| Crystal | Space group | Functional | Bulk elastic modulus [GPa] |
|---|---|---|---|
| Sr2TiHfO6 | P4mm | DFT-LDA | 173 |
| ScGaAlN3 | Imm2 | DFT (PBE) | 211 |